| crystal | symmetry | case | functional | remark | result |
|---|---|---|---|---|---|
| IGZO (InGaZnO4) | P2/m, #10 | magnesium–tungsten complex (Mg_Zn–W_In), Ga and Zn ordered in rows, charge +2, spin 1/2, on the In site with 6 O at a mean 2.19 Å, about C1 symmetry, nucleus: W with 6 O at 1.92 to 2.04 Å, part of the defect and with the most spin | DD-PBE0 on HSE06 geometries | transition-metal guests' couplings missed their lab check; sensitive to the k-mesh; the orbital term is left out, and may be large; the isotropic part lacks core polarization | axial ¹⁸³W hyperfine coupling b (A∥ = a + 2b) -33.4 MHz |
| 2H-molybdenum(IV) sulfide | P63/mmc, #194 | cerium at the molybdenum position | hybrid DFT (HSE06) | not checked against measurements | zero phonon line (hole capture at charge -2) 0.71 eV; relaxation energy (hole capture at charge -2) 0.02 eV; emission peak if radiative (hole capture at charge -2) 0.68 eV; emission width at 300 K (hole capture at charge -2) 0.08 eV |
| hexagonal wurtzite AlN(0001) slab between the Ti-terminated (111) surfaces of two TiN electrodes shorted together | - | 8 cation planes thick, rock-salt TiN strained to fit the film, abrupt single-domain model, with 2/3 N added for each outermost cation at its top interface, polarized toward the top interface | TASK on r2SCAN+rVV10 geometries | the same calculation in HSE06 missed its lab check | electron barrier (interface that the polarization points away from) 2.73 eV; electron barrier (interface that the polarization points toward) 3.70 eV; hole barrier (interface that the polarization points away from) 3.30 eV; hole barrier (interface that the polarization points toward) 2.33 eV |
| HfO2 (polar orthorhombic, No. 29) doped with Ba and Ta on 3.12% and 6.25% of the cation sites respectively | - | cell and ions relaxed to zero stress, single Hf29Ta2BaO64 SQS cell | r2SCAN+rVV10 | not checked against measurements | Hill bulk modulus 214 GPa; Hill shear modulus 112 GPa |
| HfO2 | Pca21 | N on O's site next to Sc on Hf's site, charge +1, spin 1/2, on the O site with 3 Hf at a mean 2.10 Å, about C1 symmetry, nucleus: Hf with 7 O at 2.09 to 2.29 Å, 3.08 Å from the atom with the most spin | hybrid DFT (HSE06) | the electron may be partly the host's own | net spin on the atom (in its Voronoi cell) 0.008 electrons; net s spin on the atom (in its PAW sphere) 0.001 electrons; net p spin on the atom (in its PAW sphere) 0.001 electrons; net d spin on the atom (in its PAW sphere) 0.006 electrons |
| transition state in the aqueous cleavage of the Ge-H bond of Ge(SiH3)3-H (a cluster model of SiGe) by water (helped by NH3) | - | 3 further explicit waters, etchant at 1 mol/L, direct path with no adduct; at this point: Ge-O forms, Ge-H breaks and H transfer | ωB97M-V/SMD//B3LYP-D4 | - | Ge-H Wiberg bond order (bond to the leaving group) 0.25; intrinsic atomic orbital charge on the central Ge 0.20 e; intrinsic atomic orbital charge on the leaving H -0.30 e; Ge-O Wiberg bond order (forming bond) 0.50 |
| monoclinic ZrO2 | P21/c | Cl on O's site next to Sc on Zr's site, in its lowest form at each charge | DD-r2SCAN | not checked against measurements | relaxation volume (charge -1, Fermi level at the valence band top) 6.8 Å³; relaxation volume (charge -1, Fermi level at the conduction band bottom) 6.5 Å³ |
| ScF3(100) (5-fold-coordinated site) | - | reaction Sc(CF3COO)2* + F* → Sc vacancy + ScF(CF3COO)2(g) at a top Sc atom (originally bonded to 5 F), lateral cell area of 1.62 nm² | RPBE//r2SCAN+rVV10 | not checked against measurements; a state may be metastable; includes a rearrangement of the surface; the vacancy's form may be peculiar to r2SCAN+rVV10 | desorption energy of the etch product 3.89 eV |
| amorphous indium-gallium oxide (1:5 In:Ga) | - | O atom (bonded to 3 Ga; 2.87 Å from the defect) at an O vacancy holding one H (charge -1; as H on metal; the missing O was bonded to 1 In and 2 Ga; nearest metals Ga at 1.8 Å, In at 2.1 Å, Ga at 2.1 Å, Ga at 3.4 Å and Ga at 3.6 Å) | DFT (r2SCAN) | not checked against measurements; a learned potential made the glass; metals trap two of the electrons, and in HSE06 such forms are almost never as stable as charge +1; without the cell's charged background, about 0.2 eV higher per unit of positive charge; with the core hole its sign may differ | initial-state O 1s binding-energy shift (relative to its element's mean in the defect-free film) 0.35 eV; initial-state O 1s binding-energy shift (relative to the same atom without the defect) 0.07 eV |
| Si(100)-(2×1), with one OH and one H on each dimer, and every OH on the same side of the row | - | surface O atom (bonded to Si, and to Hf of the adsorbate; 0.2 Å above the adsorbate-free surface's top heavy atom) beside reacted Hf(NEt2)4 (turned into C16H41HfN4 (with H from the slab, on O)), coverage 0.42 per nm² | PBEsol ΔSCF on r2SCAN+rVV10 geometries | its lab check passed, but had no case like this; the surface is metastable, as it has a lower form; other products may be lower | core-level O 1s binding energy (from the vacuum level of the adsorbate-free surface, calibrated to one measured line) 534.69 eV |
| an extra Rh atom in amorphous MgSiO3 | - | charge +1, mean over cells' lowest sites | DFT (r2SCAN) | this method missed its lab check; a learned potential made the glass | distance from Rh to its nearest atom 2.11 Å |
| titanium diboride (TiB2) | P6/mmm, #191 | bound N–vacancy pair, with the vacancy on the Ti site, | DFT (r2SCAN) | not checked against measurements | log10 of the vacancies per host atom needed to trap half of the N (100 °C) -26.0; log10 of the vacancies per host atom needed to trap half of the N (400 °C) -14.7; log10 of the vacancies per host atom needed to trap half of the N (800 °C) -9.4 |
| gas-phase ligand exchange Ta(N(CH3)2)5 + AlH(CH3)2 → TaH(N(CH3)2)4 + Al(N(CH3)2)(CH3)2 | - | - | PBE0-D3(BJ)//ωB97X-D3(BJ) | not checked against measurements | transition-state enthalpy at 298 K (relative to the separated reactants, singlet path, step 2 of 2) -126.8 kJ/mol |
| pristine Ni(111) | - | recoil ejection of Ni from the surface, outermost Ni pushed directly away from the surface along its normal, 9 Ni-Ni bonds holding it, 0.62 nm² cell at 0 K | RPBE on r2SCAN geometries | the same calculation in r2SCAN missed its lab check on differences between elements' cohesive energies | frozen-atom removal energy (to take neutral Ni far away with every atom frozen) 5.06 eV |
| wurtzite AlN | P63mc | Na on Al's site, charge +1, spin 3/2, about C3v symmetry, nucleus: N with 4 Al at 1.88 to 1.90 Å, 5.12 Å from the atom with the most spin, mean of 3 alike | hybrid DFT (HSE06) | - | principal ¹⁴N hyperfine value (smallest in size) -0.09 MHz; principal ¹⁴N hyperfine value (middle in size) -0.10 MHz; principal ¹⁴N hyperfine value (largest in size) 1.00 MHz; core-polarization part of the isotropic ¹⁴N hyperfine coupling -0.33 MHz |
| F-covered bixbyite In2O3(111) with 3.4 F atoms per nm² | - | ligand transfer F* + AlCl(CH3)2 → CH3* + AlFCl(CH3), which hands CH3 to a top In atom (originally bonded to 3 O and 3 F; already with 2 CH3 in place of as many F; already 2.7 Å from its original site), lateral cell area of 1.78 nm² | r2SCAN+rVV10 | not checked against measurements; other bonds change too | reaction energy (from the separated reactants to the separated products) -0.05 eV; reaction energy (from the separated reactants to the adsorbed products, before desorption) -2.24 eV; desorption energy of the gaseous product 2.18 eV |
| amorphous indium-zinc oxide (2:1 In:Zn) | - | O atom (bonded to 2 In and 1 Zn; 2.89 Å from the defect) at an O vacancy holding two H (charge +2; as one H on metal and a hydroxyl; the missing O was bonded to 4 In; nearest metals In at 1.9 Å, In at 2.4 Å, In at 2.5 Å, In at 2.9 Å and Zn at 3.5 Å) | DFT (r2SCAN) | not checked against measurements; a learned potential made the glass; without the cell's charged background, about 0.2 eV higher per unit of positive charge; with the core hole its sign may differ | initial-state O 1s binding-energy shift (relative to its element's mean in the defect-free film) 0.21 eV; initial-state O 1s binding-energy shift (relative to the same atom without the defect) 0.18 eV |
| Fe(110) with a single adatom | - | reaction Fe* + 2 Hhfac(g) → Fe(hfac)2(g) + H2(g) at the added Fe atom (originally bonded to 4 Fe), lateral cell area of 1.44 nm² | r2SCAN+rVV10 | not checked against measurements | overall reaction energy per atom removed -0.95 eV |
| MgO | Fm-3m | B on Mg's site next to Ga on Mg's site, charge +1, spin 1/2, about Cs symmetry, nucleus: Mg with 6 O at 2.04 to 2.12 Å and 1 B at 2.53 Å, 2.53 Å from the atom with the most spin | DD-PBE0 on HSE06 geometries | this charge is never the stable one | quadrupole coupling eQVzz/h of ²⁵Mg -1.52 MHz; net spin on the atom (in its Voronoi cell) 0.005 electrons |
| bulk GaAs (F-43m) in which Ca substitutes for 6.25% of the Ga (N_Ca = 1.4×10²¹ cm⁻³) | - | periodic neutral impurities, r2SCAN lattice of the undoped host, spin-orbit coupling neglected | LAK on r2SCAN geometries | the same calculation in HSE06 missed its lab check | rise of the absorption edge (undoped host with as many holes in rigid bands) 0.627 eV; optical effective mass (undoped host with as many holes in rigid bands) 0.453 m_e; unscreened plasma energy (undoped host with as many holes in rigid bands) 2.05 eV |
| reaction Rh(EtCp)(cod)* → Rh(EtCp)* + cod* on Rh(111) precovered with 1.3 (EtCp) per nm² | - | 1.57 nm² cell, cod: 1,5-cyclooctadiene | optB88-vdW//rev-vdW-DF2 | the same calculation in rev-vdW-DF2 missed its lab check on clean surfaces' barriers; DFT didn't follow the whole path | activation barrier from the adsorbed reactant 1.40 eV |
| an SnS-type monolayer of SiS | - | uniform polarization reversal at fixed lattice, s is the path length over all atoms | r2SCAN+rVV10 | not checked against measurements; the gap closes away from the polar form, so it's sensitive to the k-mesh; the gap closes, so it's sensitive to the k-mesh | energy relative to the start at s = 0.29 Å 160.3 meV per 4-atom cell; energy relative to the start at s = 0.59 Å 586.2 meV per 4-atom cell; energy relative to the start at s = 0.96 Å 945.3 meV per 4-atom cell; energy relative to the start at s = 1.65 Å 443.7 meV per 4-atom cell; energy relative to the start at s = 2.25 Å 357.8 meV per 4-atom cell |
| zb-GaN:Be,Ge with Be on 4.17% and Ge on 4.17% of cation sites | - | cell and ions relaxed to zero stress, single Ga44Be2Ge2N48 SQS cell | HSE06 on r2SCAN+rVV10 geometries | not checked against measurements | highest filled level relative to the wurtzite phase's (aligned at the anions) 0.02 eV; lowest empty level relative to the wurtzite phase's (aligned at the anions) -0.21 eV |
| C | Fd-3m | Mg on C's site next to interstitial H, charge -1, Cs symmetry, local vibrational mode: the 2nd highest of 4, mostly of atoms other than the defect's H and Mg | RPBE at r2SCAN's lattice | may depend on the cell's size and k-points | harmonic wavenumber 1393 cm-1 |
| amorphous solid Ti60Al15O25 | - | melt-quench model | LDA on PBEsol geometries | a learned potential made the glass | density of states at the Fermi level 0.79 states/(eV atom) |
| hydroxylated β-Ga2O3(010) with 5.8 terminal OH nm⁻² plus 5.8 bridging OH nm⁻² | - | reaction O-H* + Sn(NMe2)4 → O-Sn(NMe2)3* + HNMe2 (first ligand exchange), periodic cell with a 1.37 nm² cross section | r2SCAN+rVV10 | - | highest occupied level of the slab (after the step, with any gaseous product gone, relative to vacuum) -4.99 eV; lowest unoccupied level of the slab (after the step, with any gaseous product gone, relative to vacuum) -3.12 eV; change in the cell's outward dipole (after the step, with any gaseous product gone, from the surface before the step) 0.29 e Å |
| niobium(IV) carbide (NbC) | Fm-3m, #225 | cadmium hopping between interstitial positions | optB86b-vdW on r2SCAN geometries | not checked against measurements | migration barrier (in all three dimensions) 3.59 eV; solution energy at the highest saddle (against bulk Cd) 13.52 eV; energy of the true interstitial above the lowest form, where it takes a host atom's site 1.91 eV; migration barrier as a true interstitial, never resting on a host atom's site 1.68 eV |
| α-cristobalite SiO2(101) with a single-silanol density of 4.9 nm⁻² | - | reaction O-WF5* + MeNH2 → O-WF4(NHMe)* + HF (co-reactant's ligand exchange; following O-H* + WF6 → O-WF5* + HF; the grafted W is bonded to one O of the surface), periodic cell with a 1.63 nm² cross section | transition-state theory on RPBE//r2SCAN+rVV10 | r2SCAN+rVV10 missed its lab check on barriers; a higher saddle may lie on the way | log10 of the rate of crossing the barrier in s⁻¹ (from the gas at 1 Torr, per free site, 100 °C) -6.8; log10 of the rate of crossing the barrier in s⁻¹ (from the gas at 1 Torr, per free site, 200 °C) -5.2; log10 of the rate of crossing the barrier in s⁻¹ (from the gas at 1 Torr, per free site, 300 °C) -4.1; log10 of the rate of crossing the barrier in s⁻¹ (from the gas at 1 Torr, per free site, 400 °C) -3.3 |
| amorphous Ti36Si24N40 | - | melt-quenched | LDA on PBEsol geometries | not fully relaxed; a learned potential made the glass | density of states at the Fermi level 0.46 states/(eV atom) |
| breaking of the Al-N bond in a cluster model of AlN, Al(OH)2(H2O)-NH2, on reaction with HBr in the aqueous phase | - | 3 extra waters included explicitly, relative to the preassociated etchant at 1 M, direct path without adduct, other than the lowest found | PBE0-D3(BJ)/SMD//B3LYP-D4 | this method missed its lab check; the metal has fewer neighbors than in many solids, so may react far more easily than its film; the metal may hold too few waters; ωB97M-V's barriers on metals are below measured ones | Gibbs energy barrier at 25 °C (largest rise from the reactants or any minimum reached first) 56.9 kJ/mol |
| rutile GeO2 (P42/mnm) containing 2.2×10²¹ cm⁻³ substitutional Sb on Ge sites (6.25% site fraction) | - | periodic neutral impurities, r2SCAN lattice of the undoped host, spin-orbit coupling neglected | HSE06 on r2SCAN geometries | this method missed its lab check | computed change in the band gap on doping (between the host-like band edges) -0.260 eV |
| the reaction Ta(CH3O)5(NH)* → Ta(CH3O)4(NH)* + CH3O* on N-terminated ε-TaN(10-11) | - | - | RPBE//rev-vdW-DF2 | this method puts whole depositions too far uphill | reaction energy (each species adsorbed separately) -1.12 eV |